L12 TiIr₃(311), 4.6 Å film by PET-MAD-S 1.6 (machine-learned potential) → surface energy γ 3.18 J m-2